Calculated properties

Task: estimate the r2SCAN+rVV10 shifted to the HSE06 gap result for monoclinic BiAcK₂S₄ (space group P2/m).
Answer: E_onset (direct absorption, α = 1/μm) 2.99 eV, theoretical absorption onset relative to the band gap 0.30 eV, E_onset (direct absorption, α = 10/μm) 3.50 eV, coefficient of direct absorption for 589 nm light 0.00 per μm and ideal solar cell efficiency η (thickness L = 0.5 μm, direct absorption) 4.4 %

Q: What does r2SCAN shifted to the HSE06 gap give for monoclinic NaSbP₂S₆ (space group P2₁/c)?
A: The E_onset (direct absorption, α = 1/μm) is 2.91 eV, the theoretical absorption onset relative to the band gap is 0.11 eV, the E_onset (direct absorption, α = 10/μm) is 3.18 eV, the coefficient of direct absorption for 589 nm light is 0.00 per μm and the ideal solar cell efficiency η (thickness L = 0.5 μm, direct absorption) is 5.3 %.

Task: estimate the r2SCAN shifted to the HSE06 gap result for Rb5NpO6 (space group C2/m).
Answer: E_onset (direct absorption, α = 1/μm) 4.29 eV, theoretical absorption onset relative to the band gap 1.01 eV, E_onset (direct absorption, α = 10/μm) 4.41 eV, coefficient of direct absorption for 589 nm light 0.00 per μm and ideal solar cell efficiency η (thickness L = 0.5 μm, direct absorption) 0.2 %

Q: What does r2SCAN+rVV10 shifted to the HSE06 gap give for tetragonal TlKBr₂ (space group P4/mmm)?
A: The E_onset (direct absorption, α = 1/μm) is 3.12 eV, the theoretical absorption onset relative to the band gap is 0.06 eV, the E_onset (direct absorption, α = 10/μm) is 3.91 eV, the coefficient of direct absorption for 589 nm light is 0.00 per μm and the ideal solar cell efficiency η (thickness L = 0.5 μm, direct absorption) is 3.2 %.

Q: What does r2SCAN+rVV10 shifted to the HSE06 gap give for monoclinic PbNa₄Si₂Se₆ (space group C2)?
A: The E_onset (direct absorption, α = 1/μm) is 2.97 eV, the theoretical absorption onset relative to the band gap is 0.25 eV, the E_onset (direct absorption, α = 10/μm) is 3.38 eV, the coefficient of direct absorption for 589 nm light is 0.00 per μm and the ideal solar cell efficiency η (thickness L = 0.5 μm, direct absorption) is 4.9 %.

Q: What does r2SCAN+U shifted to the HSE06 gap give for trigonal CsFe₃Se₂O₆F₆ (space group P-3m1)?
A: The E_onset (direct absorption, α = 1/μm) is 3.84 eV, the theoretical absorption onset relative to the band gap is 0.11 eV, the E_onset (direct absorption, α = 10/μm) is 3.99 eV, the coefficient of direct absorption for 589 nm light is 0.00 per μm and the ideal solar cell efficiency η (thickness L = 0.5 μm, direct absorption) is 0.2 %.

Task: estimate the r2SCAN shifted to the HSE06 gap result for monoclinic BeEuRbF₆ (space group P2₁/m).
Answer: E_onset (direct absorption, α = 1/μm) 6.21 eV, theoretical absorption onset relative to the band gap 0.81 eV, E_onset (direct absorption, α = 10/μm) 6.85 eV, coefficient of direct absorption for 589 nm light 0.00 per μm and ideal solar cell efficiency η (thickness L = 0.5 μm, direct absorption) 0.0 %

Task: estimate the r2SCAN shifted to the HSE06 gap result for rhombohedral AlInSr₃O₆ (space group R-3c).
Answer: E_onset (direct absorption, α = 1/μm) 4.64 eV, theoretical absorption onset relative to the band gap 0.18 eV, E_onset (direct absorption, α = 10/μm) 5.41 eV, coefficient of direct absorption for 589 nm light 0.00 per μm and ideal solar cell efficiency η (thickness L = 0.5 μm, direct absorption) 0.0 %

Task: estimate the r2SCAN+rVV10 shifted to the HSE06 gap result for orthorhombic Bi₂FrCl₇ (space group Cmmm).
Answer: E_onset (direct absorption, α = 1/μm) 2.88 eV, theoretical absorption onset relative to the band gap 0.31 eV, E_onset (direct absorption, α = 10/μm) 2.97 eV, coefficient of direct absorption for 589 nm light 0.00 per μm and ideal solar cell efficiency η (thickness L = 0.5 μm, direct absorption) 5.3 %

Q: What does r2SCAN+rVV10 shifted to the HSE06 gap give for RbBrCl4 (space group P-1)?
A: The E_onset (direct absorption, α = 1/μm) is 3.21 eV, the theoretical absorption onset relative to the band gap is 0.15 eV, the E_onset (direct absorption, α = 10/μm) is 3.36 eV, the coefficient of direct absorption for 589 nm light is 0.00 per μm and the ideal solar cell efficiency η (thickness L = 0.5 μm, direct absorption) is 2.9 %.

Task: estimate the r2SCAN shifted to the HSE06 gap result for orthorhombic SrBaP₂O₇ (space group Pnma).
Answer: E_onset (direct absorption, α = 1/μm) 7.88 eV, theoretical absorption onset relative to the band gap 0.89 eV, E_onset (direct absorption, α = 10/μm) 8.85 eV, coefficient of direct absorption for 589 nm light 0.00 per μm and ideal solar cell efficiency η (thickness L = 0.5 μm, direct absorption) 0.0 %

Task: estimate the r2SCAN shifted to the HSE06 gap result for monoclinic Sc₂TmK₃O₆ (space group C2/m) (remark: 4f levels left out).
Answer: E_onset (direct absorption, α = 1/μm) 5.86 eV, theoretical absorption onset relative to the band gap 0.41 eV, E_onset (direct absorption, α = 10/μm) 6.00 eV, coefficient of direct absorption for 589 nm light 0.00 per μm and ideal solar cell efficiency η (thickness L = 0.5 μm, direct absorption) 0.0 %

Q: What does r2SCAN shifted to the HSE06 gap + SOC give for RbTlCl2 (space group P4/mmm)?
A: The E_onset (direct absorption, α = 1/μm) is 3.37 eV, the theoretical absorption onset relative to the band gap is 0.72 eV, the E_onset (direct absorption, α = 10/μm) is 4.16 eV, the coefficient of direct absorption for 589 nm light is 0.00 per μm and the ideal solar cell efficiency η (thickness L = 0.5 μm, direct absorption) is 1.5 %.

Task: estimate the r2SCAN shifted to the HSE06 gap result for orthorhombic CuRb₂Cl₂F₂ (space group Immm).
Answer: E_onset (direct absorption, α = 1/μm) 3.69 eV, theoretical absorption onset relative to the band gap 0.11 eV, E_onset (direct absorption, α = 10/μm) 4.51 eV, coefficient of direct absorption for 589 nm light 0.00 per μm and ideal solar cell efficiency η (thickness L = 0.5 μm, direct absorption) 0.5 %

Q: What does r2SCAN+rVV10 shifted to the HSE06 gap give for tetragonal NaRbTe (space group P4/nmm)?
A: The E_onset (direct absorption, α = 1/μm) is 2.89 eV, the theoretical absorption onset relative to the band gap is 0.07 eV, the E_onset (direct absorption, α = 10/μm) is 3.86 eV, the coefficient of direct absorption for 589 nm light is 0.00 per μm and the ideal solar cell efficiency η (thickness L = 0.5 μm, direct absorption) is 5.6 %.

Task: estimate the r2SCAN shifted to the HSE06 gap result for rhombohedral TcY₃Na₃O₈ (space group R-3m).
Answer: E_onset (direct absorption, α = 1/μm) 3.77 eV, theoretical absorption onset relative to the band gap 0.29 eV, E_onset (direct absorption, α = 10/μm) 3.91 eV, coefficient of direct absorption for 589 nm light 0.00 per μm and ideal solar cell efficiency η (thickness L = 0.5 μm, direct absorption) 0.3 %

Q: What does r2SCAN+U shifted to the HSE06 gap give for MgV2O4 (space group Cm)?
A: The E_onset (direct absorption, α = 1/μm) is 2.97 eV, the theoretical absorption onset relative to the band gap is 0.25 eV, the E_onset (direct absorption, α = 10/μm) is 3.14 eV, the coefficient of direct absorption for 589 nm light is 0.00 per μm and the ideal solar cell efficiency η (thickness L = 0.5 μm, direct absorption) is 4.7 %.

Q: What does r2SCAN shifted to the HSE06 gap give for Zn5Al2S8 (space group I-4m2)?
A: The E_onset (direct absorption, α = 1/μm) is 3.65 eV, the theoretical absorption onset relative to the band gap is 0.09 eV, the E_onset (direct absorption, α = 10/μm) is 4.72 eV, the coefficient of direct absorption for 589 nm light is 0.00 per μm and the ideal solar cell efficiency η (thickness L = 0.5 μm, direct absorption) is 0.7 %.

Task: estimate the r2SCAN+U shifted to the HSE06 gap result for trigonal CrNa₃Cl₆ (space group P-31c).
Answer: E_onset (direct absorption, α = 1/μm) 4.41 eV, theoretical absorption onset relative to the band gap 0.05 eV, E_onset (direct absorption, α = 10/μm) 4.68 eV, coefficient of direct absorption for 589 nm light 0.00 per μm and ideal solar cell efficiency η (thickness L = 0.5 μm, direct absorption) 0.0 %

Q: What does r2SCAN+rVV10 shifted to the HSE06 gap give for monoclinic C₆H₁₈Cl₄P₂Si (space group P2₁/c)?
A: The E_onset (direct absorption, α = 1/μm) is 5.55 eV, the theoretical absorption onset relative to the band gap is 0.00 eV, the E_onset (direct absorption, α = 10/μm) is 5.72 eV, the coefficient of direct absorption for 589 nm light is 0.00 per μm and the ideal solar cell efficiency η (thickness L = 0.5 μm, direct absorption) is 0.0 %.

Task: estimate the r2SCAN+U shifted to the HSE06 gap result for NaUTiO5 (space group C2/c).
Answer: E_onset (direct absorption, α = 1/μm) 5.22 eV, theoretical absorption onset relative to the band gap 1.36 eV, E_onset (direct absorption, α = 10/μm) 5.41 eV, coefficient of direct absorption for 589 nm light 0.00 per μm and ideal solar cell efficiency η (thickness L = 0.5 μm, direct absorption) 0.0 %

Task: estimate the r2SCAN shifted to the HSE06 gap + SOC result for trigonal TlLiGeF₆ (space group P312).
Answer: E_onset (direct absorption, α = 1/μm) 6.07 eV, theoretical absorption onset relative to the band gap 0.10 eV, E_onset (direct absorption, α = 10/μm) 6.17 eV, coefficient of direct absorption for 589 nm light 0.00 per μm and ideal solar cell efficiency η (thickness L = 0.5 μm, direct absorption) 0.0 %

Task: estimate the r2SCAN+U shifted to the HSE06 gap result for monoclinic CeFr₃F₆ (space group C2/m).
Answer: E_onset (direct absorption, α = 1/μm) 5.15 eV, theoretical absorption onset relative to the band gap 2.12 eV, E_onset (direct absorption, α = 10/μm) 8.72 eV, coefficient of direct absorption for 589 nm light 0.00 per μm and ideal solar cell efficiency η (thickness L = 0.5 μm, direct absorption) 0.0 %

Task: estimate the r2SCAN+rVV10 shifted to the HSE06 gap result for orthorhombic Tl₂HF₃ (space group Immm).
Answer: E_onset (direct absorption, α = 1/μm) 4.32 eV, theoretical absorption onset relative to the band gap 0.35 eV, E_onset (direct absorption, α = 10/μm) 4.61 eV, coefficient of direct absorption for 589 nm light 0.00 per μm and ideal solar cell efficiency η (thickness L = 0.5 μm, direct absorption) 0.0 %